Relaxed structures from a DFT study of MgCp2 adsorbed on bare GaAs(110)

They can include metastable forms and reference structures, such as a clean host or a free molecule. Learned potentials proposed many of the starting structures, and made any amorphous part.

A slab (As30C10Ga30H10Mg), relaxed in r2SCAN+rVV10 with the first 24 atoms held:
81
Lattice="11.9803 0 0 0 11.2952 0 0 0 29" pbc="T T F"
As 1.997 1.584 5
As 5.99 1.583 5.001
As 9.984 1.584 5
As 1.997 7.231 5
As 5.99 7.231 5
As 9.984 7.231 5
Ga 0 0.397 5.671
Ga 3.993 0.396 5.671
Ga 7.987 0.396 5.671
Ga 0 6.044 5.671
Ga 3.993 6.044 5.671
Ga 7.987 6.044 5.671
Ga 1.996 2.787 7.159
Ga 5.99 2.787 7.159
Ga 9.984 2.787 7.159
As 0 4.211 7.239
As 3.993 4.21 7.239
As 7.987 4.21 7.239
Ga 1.997 8.434 7.158
Ga 5.99 8.434 7.159
Ga 9.984 8.434 7.158
As 0 9.858 7.238
As 3.994 9.858 7.238
As 7.987 9.858 7.238
Ga 0.008 0.013 9.22
Ga 7.976 0.012 9.219
As 2.005 1.438 9.228
As 5.983 1.44 9.233
As 9.982 1.434 9.228
Ga 0 5.643 9.237
Ga 3.997 5.632 9.239
As 2.001 7.069 9.23
As 5.99 7.063 9.217
As 9.978 7.069 9.223
Ga 3.993 11.291 9.232
Ga 7.983 5.624 9.271
As 4.005 4.21 11.246
As 11.978 4.184 11.224
Ga 9.967 8.509 11.22
As 3.999 9.849 11.218
As 0.014 9.863 11.2
As 7.944 9.854 11.195
Ga 2.009 2.784 11.303
Ga 6.017 2.795 11.306
Ga 9.946 2.789 11.296
As 7.986 4.245 11.294
Ga 2.001 8.432 11.289
Ga 5.977 8.386 11.291
Ga 0.008 0.386 12.771
Ga 3.983 0.382 12.788
Ga 7.961 0.371 12.768
Ga 0.068 6.013 12.78
Ga 4.023 6.057 12.806
Ga 7.971 5.789 13.214
As 9.983 7.168 13.237
As 9.973 1.529 13.422
As 6.002 7.25 13.446
As 1.992 1.577 13.465
As 5.981 1.564 13.461
As 2.015 7.238 13.465
H 7.535 3.892 14.761
H 0.28 9.802 14.928
H 10.204 3.849 14.956
C 8.146 4.725 15.109
C 9.543 4.56 15.428
H 9.868 10.842 15.645
Mg 10.124 7.788 15.754
C 11.68 9.551 15.806
C 7.637 5.708 16.036
H 6.608 6.024 16.109
C 10.418 10.077 16.173
C 9.874 5.433 16.446
C 8.68 6.16 16.823
H 1.005 8.036 16.787
C 0.083 8.599 16.783
H 10.838 5.492 16.939
C 10.023 9.455 17.387
H 8.584 6.84 17.66
C 11.041 8.547 17.765
H 9.118 9.665 17.938
H 11.046 7.931 18.653

A slab (As30C10Ga30H10Mg), relaxed in r2SCAN+rVV10 with the first 24 atoms held:
81
Lattice="11.9803 0 0 0 11.2952 0 0 0 29" pbc="T T F"
As 1.997 1.584 5
As 5.99 1.583 5.001
As 9.984 1.584 5
As 1.997 7.231 5
As 5.99 7.231 5
As 9.984 7.231 5
Ga 0 0.397 5.671
Ga 3.993 0.396 5.671
Ga 7.987 0.396 5.671
Ga 0 6.044 5.671
Ga 3.993 6.044 5.671
Ga 7.987 6.044 5.671
Ga 1.996 2.787 7.159
Ga 5.99 2.787 7.159
Ga 9.984 2.787 7.159
As 0 4.211 7.239
As 3.993 4.21 7.239
As 7.987 4.21 7.239
Ga 1.997 8.434 7.158
Ga 5.99 8.434 7.159
Ga 9.984 8.434 7.158
As 0 9.858 7.238
As 3.994 9.858 7.238
As 7.987 9.858 7.238
As 1.993 1.421 9.23
As 5.996 1.422 9.223
As 9.984 1.416 9.217
Ga 0 5.644 9.232
Ga 3.985 5.661 9.22
Ga 7.998 5.66 9.219
As 1.988 7.086 9.228
As 5.992 7.082 9.228
As 9.991 7.088 9.232
Ga 3.994 11.291 9.236
Ga 11.977 11.28 9.239
Ga 7.991 11.273 9.27
Ga 6.007 2.862 11.22
As 3.979 4.216 11.2
As 8.03 4.207 11.195
As 11.974 4.201 11.219
As 3.996 9.833 11.223
As 11.969 9.859 11.246
Ga 9.997 2.739 11.291
Ga 1.993 2.785 11.29
Ga 1.984 8.433 11.302
Ga 6.028 8.438 11.296
Ga 9.957 8.443 11.306
As 7.988 9.893 11.292
Ga 3.926 0.367 12.78
Ga 11.951 0.411 12.808
Ga 0.011 6.031 12.788
Ga 3.986 6.036 12.77
Ga 8.012 6.02 12.768
Ga 8.001 0.141 13.211
As 5.99 1.522 13.238
As 9.97 1.602 13.446
As 6.001 7.179 13.421
As 1.98 1.592 13.467
As 2.001 7.226 13.464
As 9.992 7.212 13.46
H 8.422 9.529 14.752
H 3.791 4.214 14.92
H 5.753 9.509 14.955
C 7.819 10.366 15.104
C 6.421 10.213 15.427
H 6.202 5.2 15.649
Mg 5.876 2.152 15.753
C 4.361 3.95 15.802
C 8.339 0.048 16.031
H 9.371 0.354 16.102
C 5.633 4.447 16.174
C 6.101 11.087 16.447
C 7.303 0.509 16.822
H 3.016 2.465 16.775
C 3.951 3.007 16.776
H 5.139 11.155 16.943
C 6.008 3.815 17.389
H 7.407 1.186 17.66
C 4.967 2.93 17.762
H 6.915 4.004 17.944
H 4.945 2.314 18.649

A slab (As30C10Ga30H10Mg), relaxed in r2SCAN+rVV10 with the first 24 atoms held:
81
Lattice="11.9803 0 0 0 11.2952 0 0 0 29" pbc="T T F"
As 1.997 1.584 5
As 5.99 1.583 5.001
As 9.984 1.584 5
As 1.997 7.231 5
As 5.99 7.231 5
As 9.984 7.231 5
Ga 0 0.397 5.671
Ga 3.993 0.396 5.671
Ga 7.987 0.396 5.671
Ga 0 6.044 5.671
Ga 3.993 6.044 5.671
Ga 7.987 6.044 5.671
Ga 1.996 2.787 7.159
Ga 5.99 2.787 7.159
Ga 9.984 2.787 7.159
As 0 4.211 7.239
As 3.993 4.21 7.239
As 7.987 4.21 7.239
Ga 1.997 8.434 7.158
Ga 5.99 8.434 7.159
Ga 9.984 8.434 7.158
As 0 9.858 7.238
As 3.994 9.858 7.238
As 7.987 9.858 7.238
As 1.995 1.418 9.222
As 5.988 1.424 9.226
As 9.984 1.418 9.227
Ga 0 5.657 9.228
Ga 3.991 5.652 9.225
Ga 7.99 5.656 9.223
As 1.999 7.09 9.236
As 5.989 7.084 9.233
As 9.983 7.092 9.235
Ga 0.002 11.281 9.236
Ga 3.995 11.283 9.248
Ga 7.982 11.284 9.241
As 0.003 4.205 11.204
As 3.98 4.182 11.188
As 7.986 4.193 11.188
As 0.007 9.859 11.246
Ga 1.987 2.76 11.29
Ga 5.984 2.776 11.291
Ga 9.988 2.787 11.282
Ga 5.97 8.44 11.306
Ga 9.98 8.45 11.309
Ga 2.024 8.453 11.308
As 4.005 9.902 11.269
As 7.975 9.867 11.259
Ga 0.012 0.42 12.794
Ga 7.979 0.441 12.801
Ga 3.976 5.99 12.759
Ga 8.003 6.003 12.759
Ga 11.962 6.026 12.776
Ga 4.028 0.294 13.059
As 5.986 7.145 13.427
As 1.992 7.188 13.449
As 1.996 1.612 13.451
As 9.993 1.606 13.453
As 6.009 1.661 13.463
As 9.973 7.215 13.46
H 3.665 9.328 14.302
H 6.291 9.619 14.847
C 4.103 10.079 14.953
C 5.484 10.136 15.344
C 3.365 10.872 15.899
H 2.296 11.019 15.895
H 4.242 6.136 16.313
C 5.586 10.977 16.46
C 4.276 0.136 16.804
Mg 4.334 9.059 17.048
H 6.503 11.269 16.951
C 4.137 6.769 17.182
H 1.953 7.216 17.21
H 4.036 0.823 17.602
C 2.928 7.34 17.657
H 6.223 6.887 17.962
C 5.184 7.169 18.052
C 3.228 8.093 18.822
C 4.623 7.988 19.066
H 2.517 8.637 19.427
H 5.158 8.434 19.891

A slab (As30C10Ga30H10Mg), relaxed in r2SCAN+rVV10 with the first 24 atoms held:
81
Lattice="11.9803 0 0 0 11.2952 0 0 0 29" pbc="T T F"
As 1.997 1.584 5
As 5.99 1.583 5.001
As 9.984 1.584 5
As 1.997 7.231 5
As 5.99 7.231 5
As 9.984 7.231 5
Ga 0 0.397 5.671
Ga 3.993 0.396 5.671
Ga 7.987 0.396 5.671
Ga 0 6.044 5.671
Ga 3.993 6.044 5.671
Ga 7.987 6.044 5.671
Ga 1.996 2.787 7.159
Ga 5.99 2.787 7.159
Ga 9.984 2.787 7.159
As 0 4.211 7.239
As 3.993 4.21 7.239
As 7.987 4.21 7.239
Ga 1.997 8.434 7.158
Ga 5.99 8.434 7.159
Ga 9.984 8.434 7.158
As 0 9.858 7.238
As 3.994 9.858 7.238
As 7.987 9.858 7.238
Ga 3.982 0.017 9.216
Ga 7.999 0.011 9.217
Ga 11.978 0.006 9.232
As 5.991 1.435 9.233
As 9.984 1.45 9.237
As 1.992 1.45 9.24
Ga 0.002 5.624 9.243
Ga 3.999 5.636 9.245
As 1.994 7.061 9.226
As 5.995 7.067 9.218
As 9.994 7.057 9.219
Ga 7.991 5.633 9.252
As 8.023 9.794 11.147
As 3.993 9.824 11.159
As 11.971 9.846 11.207
Ga 2.006 2.81 11.315
Ga 6.027 2.846 11.263
Ga 9.945 2.82 11.304
As 4.004 4.241 11.284
As 11.972 4.214 11.265
As 7.983 4.295 11.291
Ga 1.985 8.426 11.282
Ga 6.007 8.413 11.283
Ga 10.004 8.363 11.309
Ga 8.089 0.267 12.732
Ga 3.913 0.294 12.758
Ga 0.02 0.369 12.781
Ga 4.003 6.138 12.819
Ga 11.947 6.072 12.824
Ga 7.913 5.892 13.199
As 6.014 1.377 13.281
As 9.994 1.544 13.449
As 2.007 1.567 13.476
As 9.96 7.246 13.479
As 1.97 7.268 13.461
As 5.966 7.363 13.459
H 8.31 3.708 14.364
H 5.533 4.075 14.362
C 7.713 4.474 14.864
C 6.264 4.403 15.093
Mg 6.619 2.258 15.727
C 8.238 5.234 15.964
H 8.018 10.81 15.958
H 9.291 5.4 16.144
C 5.982 5.192 16.205
C 7.581 0.286 16.578
H 4.989 5.43 16.563
C 7.191 5.693 16.741
H 5.466 10.911 16.781
C 6.237 0.335 17.017
H 9.307 1.644 16.975
C 8.264 1.406 17.12
H 7.277 6.329 17.609
C 6.085 1.485 17.835
C 7.341 2.143 17.904
H 5.181 1.789 18.343
H 7.556 3.048 18.452

A slab (As30C10Ga30H10Mg), relaxed in r2SCAN+rVV10 with the first 24 atoms held:
81
Lattice="11.9803 0 0 0 11.2952 0 0 0 29" pbc="T T F"
As 1.997 1.584 5
As 5.99 1.583 5.001
As 9.984 1.584 5
As 1.997 7.231 5
As 5.99 7.231 5
As 9.984 7.231 5
Ga 0 0.397 5.671
Ga 3.993 0.396 5.671
Ga 7.987 0.396 5.671
Ga 0 6.044 5.671
Ga 3.993 6.044 5.671
Ga 7.987 6.044 5.671
Ga 1.996 2.787 7.159
Ga 5.99 2.787 7.159
Ga 9.984 2.787 7.159
As 0 4.211 7.239
As 3.993 4.21 7.239
As 7.987 4.21 7.239
Ga 1.997 8.434 7.158
Ga 5.99 8.434 7.159
Ga 9.984 8.434 7.158
As 0 9.858 7.238
As 3.994 9.858 7.238
As 7.987 9.858 7.238
As 1.998 1.415 9.217
As 5.985 1.421 9.223
As 9.989 1.42 9.229
Ga 0.002 5.644 9.232
Ga 3.984 5.659 9.219
Ga 7.997 5.662 9.22
As 1.992 7.089 9.233
As 5.989 7.081 9.229
As 9.994 7.085 9.227
Ga 0.005 11.279 9.239
Ga 7.988 11.29 9.237
Ga 3.99 11.271 9.271
Ga 5.977 2.863 11.217
As 0.008 4.201 11.219
As 3.952 4.206 11.194
As 8.004 4.216 11.198
As 7.986 9.83 11.223
As 0.014 9.856 11.245
Ga 1.986 2.737 11.292
Ga 9.991 2.784 11.287
Ga 2.026 8.443 11.307
Ga 5.954 8.435 11.299
Ga 9.998 8.431 11.302
As 3.995 9.894 11.297
Ga 0.033 0.408 12.805
Ga 8.058 0.366 12.776
Ga 3.969 6.017 12.769
Ga 7.997 6.033 12.771
Ga 11.972 6.03 12.789
Ga 3.982 0.145 13.217
As 5.995 1.523 13.235
As 2.01 1.602 13.447
As 5.981 7.173 13.423
As 10.006 1.588 13.462
As 1.99 7.211 13.461
As 9.98 7.225 13.464
H 3.538 9.557 14.775
H 8.277 4.166 14.88
H 6.208 9.486 14.948
C 4.161 10.384 15.116
C 5.559 10.205 15.425
Mg 6.171 2.139 15.749
H 5.91 5.193 15.693
C 7.727 3.902 15.774
C 3.671 0.081 16.044
H 2.646 0.409 16.124
C 6.479 4.422 16.191
C 5.908 11.076 16.437
H 9.067 2.375 16.686
C 8.146 2.937 16.723
C 4.725 0.522 16.822
H 6.876 11.126 16.922
C 6.127 3.782 17.409
H 4.643 1.203 17.66
C 7.158 2.87 17.739
H 5.242 3.983 17.995
H 7.194 2.241 18.617
